Simulation summary

When the (100) surface of RuSi [Pm-3m] (17.5 Å slab, with a stepped cut in a cell of 4.12 × 4.12 Å, for the outermost Si atom) is calculated with DFT (r2SCAN) (remark: r2SCAN probably overstates the clean faces' magnetism), the Bader charge is 0.61 e and the shortest Si-Ru distance is 2.376 Å.
When the reaction Ti(CH3CH(CH3)O)N* → TiN* + CH3CH(CH3)O* on N/Ti-terminated TiN(100) is calculated with rev-vdW-DF2 (remark: this method puts whole depositions too far uphill), the reaction energy (each species adsorbed separately) is 1.17 eV.
When a random distribution of Cl on the N sublattice of NTa [P-6m2] (5.9 per 100 lattice sites, or 12% of the N sites) is calculated with DFT (PBEsol), the typical distance from Cl to the nearest Cl is 2.97 Å, the typical distance from Cl to the nearest N is 2.93 Å, the typical distance from Cl to the nearest Ta is 2.34 Å, the typical distance from N to the nearest N is 2.90 Å, the typical distance from N to the nearest Ta is 2.19 Å and the typical distance from Ta to the nearest Ta is 2.85 Å.
We ran rev-vdW-DF2 on the splitting of surface-bound SiO into adsorbed oxygen and silicon atoms on Ir(211) (remark: this method missed its lab check; the saddle has no imaginary mode on a rigid slab) and found that its activation barrier from the adsorbed reactant is 1.29 eV and its energy of the transition state relative to the gas-phase reactant is -2.69 eV.
We ran r2SCAN+rVV10 on OH adsorbed on amorphous InGaZnO4 with 6.9 OH per nm² (coverage 0.86 per nm², intact) (remark: one small patch, and a learned potential made the glass; the surface is metastable, as it has a lower form) and found that its shortest bond from adsorbate O to surface Ga is 1.91 Å and its largest change in O-H bond length on adsorption is -0.010 Å.
When an In atom (bonded to 5 O; 2.60 Å from the defect) at interstitial H (charge -1; as H on metal; nearest metals In at 2.0 Å, In at 2.0 Å, In at 2.6 Å, In at 2.8 Å and In at 3.4 Å) in amorphous In2O3 is calculated with DFT (r2SCAN) (remark: such values missed their lab check, which had only other elements; a learned potential made the glass; usually not the lowest form at this charge), the quadrupole coupling C_Q of ¹¹⁵In is 77 MHz and the field-gradient asymmetry η is 0.52.
When InGaZnO4 in the R3m structure with 11.1% Nb occupancy of the Ga positions (dopant density 1.4×10²¹ cm⁻³) (crystal with Ga and Zn in separate layers, periodic array of neutral dopants, at the undoped r2SCAN lattice, site symmetry m, no spin-orbit coupling) is calculated with LAK on r2SCAN geometries (remark: not checked against measurements; another form is close in energy, and other methods may prefer it), the shift of the valence band edge on doping (aligned at the host's cores) is -0.060 eV, the spectral weight kept by the valence band edge is 96 %, the share of the valence band edge on Nb is 0.3 %, the spin splitting of the valence band edge (minority minus majority) is 0.009 eV, the shift of the conduction band edge on doping (aligned at the host's cores) is 0.066 eV and the spectral weight kept by the conduction band edge is 96 %.
When the reaction Mo(CO)6 → MoC6O6(NH2)* (in which the surface's Si-N bond parts, with what it took from the surface in brackets) at a full inhibitor layer of methanesulfonic acid (bound by MeSO3H + NH2* → CH3SO3* + NH3; 3.4 per nm²), less one molecule per cell, on NH2/NH-terminated amorphous Si3N4 (4.3 NH2/nm², 4.3 NH/nm²) (1.16 nm² cell) is calculated with optB88-vdW//r2SCAN+rVV10 (remark: not checked against measurements; its edge-sharing tetrahedra may be unusually reactive; one patch of a glass that a learned potential made; the slab has a lower form), the transition-state energy (relative to the separated reactants) is 1.32 eV, the activation barrier (from the adsorbed state) is 2.18 eV, the shift of the transition-state energy by the inhibitor (inhibited less uninhibited surface, each at its best site) is 0.41 eV and the reaction energy (from the separated reactants to the adsorbed products) is 0.26 eV.
We ran r2SCAN+rVV10 on the etch step (*Si)2(*SiF)Si• + HCl(g) → (*Si)2(*SiF)SiCl + H(g) (the dangling bond taking Cl from HCl) on (2×1)-reconstructed Si(100) surface with each dimer atom capped by a single F (1.18 nm² cell) (remark: its k-points omit Γ, so the gap may be too wide) and found that its highest occupied level of the slab (before the step, relative to vacuum) is -6.46 eV, its lowest unoccupied level of the slab (before the step, relative to vacuum) is -5.38 eV and its highest occupied level of the slab (after the step, with any gaseous product gone, relative to vacuum) is -6.68 eV.
When butanethiol adsorbed on non-crystalline Ta2O5 with 4.7 surface OH groups per square nanometer (1.27 nm² cell) is calculated with r2SCAN+rVV10 (remark: one patch of a glass that a learned potential made; the slab has a lower form), the change in the cell's dipole moment on adsorption (positive if its positive end points outward) is -0.05 e Å, the zero-point correction to the adsorption energy is 0.06 eV and the harmonic entropy of adsorption (250 °C, 1 bar) is -192 J/(mol K).
We ran ωB97M-V//r2SCAN+rVV10 on the reaction [C4H7O2]* + Hf(NMe2)4 → NMe2* + [C4H7O2]Hf(NMe2)3 (Hf(NMe2)4 = tetrakis(dimethylamido)hafnium) at a full inhibitor layer of butanoic acid (bound by nPrCOOH + OH* → C4H7O2* + H2O; 3.4 per nm²) on non-crystalline SiO2 with 4.1 surface OH groups per square nanometer (1.45 nm² cell) (remark: not checked against measurements; an unconfirmed saddle; one patch of a glass that a learned potential made; the slab has a lower form) and found that its transition-state energy (relative to the separated reactants) is 0.40 eV and its activation barrier (from the adsorbed state) is 1.37 eV.
We ran rev-vdW-DF2 on CH2C(O)CHCO adsorbed on Ru(0001) and found that its net Bader charge on the adsorbate is -1.12 e, its work function change on adsorption (one adsorbate per 1.02 nm²) is -0.17 eV and its highest harmonic wavenumber of the adsorbate is 3071 cm-1.
When the gas-phase dissociation Ru(allyl)Br(CO) → Ru(allyl)Br + CO is calculated with B2GP-PLYP-D3(BJ)//ωB97X-D3(BJ) (remark: not checked against measurements), the bond dissociation energy at 0 K is 2.37 eV.
When the reaction SiH4* + Cl* → SiH3* + HCl* on Si-terminated MnP-type RhSi(011) (axes b < a < c) is calculated with harmonic transition-state theory on r2SCAN+rVV10//rev-vdW-DF2 (remark: the same calculation in rev-vdW-DF2 missed its lab check on barriers), the log10 of the forward rate constant in s⁻¹ (200 °C, per site at unit coverages) is -2.8, the log10 of the forward rate constant in s⁻¹ (300 °C, per site at unit coverages) is 0.1, the log10 of the forward rate constant in s⁻¹ (400 °C, per site at unit coverages) is 2.1 and the log10 of the backward rate constant in s⁻¹ (300 °C, per site at unit coverages) is 2.4.
We ran transition-state theory on r2SCAN+rVV10 on the reaction Hf(NMe2)4 → Hf(NMe2)3* + NMe2* (Hf(NMe2)4 = tetrakis(dimethylamido)hafnium) at a full inhibitor layer of HCOOH (bound by HCOOH → CHO2* + ½ H2; 6.7 per nm²) on Cu (111), bare (1.48 nm² cell, gas at 10 Pa) (remark: not checked against measurements; a lower path may exist; the inhibitors move aside, over an unknown barrier; with estimated vibrations) and found that its log10 of the prefactor of the reaction from the adsorbed state in s⁻¹ (250 °C) is 13.1 and its log10 of the rate constant of the reaction from the adsorbed state in s⁻¹ (250 °C) is 7.0.
We ran rev-vdW-DF2 on I in place of one Rh atom in the top plane of the stepped Rh(211) surface (I relaxes off the site) and found that its height of I above the clean surface's top atoms is 1.10 Å, its displacement of I from the lattice site is 1.27 Å, its distance from I to the nearest Rh is 2.73 Å, its Bader charge of I is -0.08 e and its largest displacement of a host atom is 0.06 Å.
We ran CCSD(T)//ωB97X-D3(BJ) on the gas-phase ion-pair formation e⁻ + SiF2(NHMe) → SiF2⁻ + NHMe⁺ (rearranged) + e⁻ (remark: not checked against measurements) and found that its thermochemical threshold energy at 0 K is 7.98 eV.
We ran scalar-relativistic MP2 on an isolated pair of neutral H and Y atoms (lowest electronic state found, relative to the separate atoms) (remark: not checked against measurements) and found that its interaction energy (0.6 Å apart) is 65.02 eV, its interaction energy (0.7 Å apart) is 39.21 eV, its interaction energy (0.8 Å apart) is 24.13 eV, its interaction energy (0.9 Å apart) is 14.95 eV, its interaction energy (1 Å apart) is 9.076 eV and its interaction energy (1.1 Å apart) is 5.154 eV.
When the reaction H3PO4 + Si(OH)(NHSiH3)3 → SiH3(NH2) + Si(OH)(NHSiH3)2(OP(O)(OH)2) in water (undissociated molecules at 1 mol/L in pure water, no explicit solvent) is calculated with LC-ωPBE-D3(BJ)/SMD//B3LYP-D4 (remark: checked against only a few measurements), the Gibbs energy of reaction at 25 °C is -38.7 kJ/mol.
We ran r2SCAN-D4//ωB97X-D3(BJ) on the gas-phase ligand exchange GeCl4 + SiH2Cl2 → GeHCl3 + SiHCl3 (remark: not checked against measurements) and found that its reaction enthalpy at 298 K is -35.7 kJ/mol.
When an O atom (bonded to 4 Zn; 2.87 Å from the defect) at an O vacancy holding two H (charge 0; as two H on metals; the missing O was bonded to 1 In and 3 Zn; nearest metals Zn at 1.9 Å, Zn at 2.1 Å, Zn at 2.2 Å, In at 2.3 Å and Zn at 3.0 Å) in a-InZnO (In:Zn = 1:3) is calculated with LAK on r2SCAN geometries (remark: such values missed their lab check; a learned potential made the glass), the quadrupole coupling C_Q of ¹⁷O is -2.18 MHz.
When a free-standing 2.96 nm thick (101) film of MoSi2 [I4/mmm] (30 atomic layers, both faces Si-terminated and cut 0.99 Å above the next Mo layer, 300 K, current along [010]) is calculated with PBEsol + non-self-consistent spin-orbit coupling on rescaled r2SCAN geometries (remark: not checked against measurements), the ballistic conductance per width (Fermi level shifted by -0.2 eV) is 11.7 G₀/nm, the ballistic conductance per width (Fermi level shifted by -0.1 eV) is 10.4 G₀/nm, the ballistic conductance per width (Fermi level shifted by +0.1 eV) is 9.02 G₀/nm and the ballistic conductance per width (Fermi level shifted by +0.2 eV) is 7.19 G₀/nm.
We ran ωB97M-V//ωB97X-D3(BJ) on gaseous Ir(C5Me5)(CO)2 (name: dicarbonyl(pentamethylcyclopentadienyl)iridium) (remark: not checked against measurements; the ion is at best metastable; a dipole-bound anion wouldn't show in this basis) and found that its adiabatic electron affinity is -0.09 eV.
When polar orthorhombic (Pca21) Hf0.5Zr0.5O2 with Y on 12.5% of the cation sites and compensating vacancies on 3.12% of the O sites (stress-free, one quasi-random Hf14Zr14Y4O62 cell) is calculated with HSE06 on r2SCAN+rVV10 geometries (remark: not checked against measurements), the calculated band gap (counting any defect levels) is 5.31 eV.
We ran ωB97M-V/SMD//B3LYP-D4 on the aqueous cleavage of the Y-O bond of YF2(H2O)-OY(OH)2(H2O) (a cluster model of Y2O3) by H2O2 (keeping its O-O bond) (3 further explicit waters, etchant at 1 mol/L, an alternative to the lowest path found, a path on which the metal first binds the new group) (remark: this method missed its lab check; the metal has fewer neighbors than in many solids, so may react far more easily than its film; the metal may hold too few waters; ωB97M-V's barriers on metals are below measured ones; forms with a further bridge, which can be much lower, were left out) and found that its Gibbs energy barrier at 25 °C (largest rise from the reactants or any minimum reached first) is 43.2 kJ/mol.
We ran DFT (r2SCAN) on antipolar Pbca Hf0.5Zr0.5O2 co-doped with 12.5% Gd and 6.25% Ti on the cation sublattice and charge-compensated by 3.12% vacancies on the O sublattice (stress-free, one quasi-random Hf13Zr13Gd4Ti2O62 cell) (remark: not checked against measurements; the polar phase is strongly distorted) and found that its energy relative to the polar Pca21 phase is -3.4 meV per formula unit.
We ran r2SCAN ΔSCF on r2SCAN+rVV10 geometries on a surface As atom (bonded to 3 Ga, and to Si of the adsorbate; 0.2 Å below the adsorbate-free surface's top heavy atom) beside the adsorbed product of the step SiMe3(NMe2) → SiMe3* + NMe2* on bare GaAs(110) (coverage 0.74 per nm²) (remark: its lab check passed, but had no case like this; its calibration, in a metal, may not carry over; the product may have lower forms) and found that its core-level As 3d5/2 binding energy (from the vacuum level of the adsorbate-free surface, calibrated to one measured line) is 45.90 eV.
We ran CCSD(T)//ωB97X-D3(BJ) on the gas-phase dissociation Te(NMe2)(OH) → Te(NMe2) + OH (remark: not checked against measurements) and found that its bond dissociation energy at 0 K is 2.80 eV.
When the anion-plane coherent twin interface on (111) in HfN [Fm-3m] is calculated with RPBE on r2SCAN geometries (remark: not checked against measurements), the fault energy is 931 mJ/m².
We ran r2SCAN+rVV10 on (Sc, Nb) co-doped monoclinic ZrO2 (P21/c) with 6.25% Sc and 6.25% Nb on the cation sites (stress-free, one quasi-random Zr28Sc2Nb2O64 cell) (remark: not checked against measurements) and found that its energy relative to the polar Pca21 phase is -34.5 meV per formula unit.
We ran r2SCAN-D4//ωB97X-D3(BJ) on the gas-phase dissociative ionization e⁻ + Ga(allyl)Me2 → GaMe2⁺ + allyl + 2 e⁻ (remark: not checked against measurements) and found that its thermochemical threshold energy at 0 K is 8.31 eV.
When methoxo(methyl)bis(methylcyclopentadienyl)hafnium adsorbed on a full inhibitor layer of trimethoxy(propyl)silane (bound by Si(nPr)(OMe)3 + H* → SiC5H13O2* + CH4O; 2.5 per nm²), less one molecule per cell, on amorphous HfO2 with 6.7 OH per nm² (1.19 nm² cell, gas at 10 Pa) is calculated with transition-state theory on HSE06-D3(BJ)//r2SCAN+rVV10 (remark: not checked against measurements; one patch of a glass that a learned potential made; with estimated vibrations), the log10 of the equilibrium fractional coverage by the intact molecule, ignoring reactions (250 °C) is -4.1.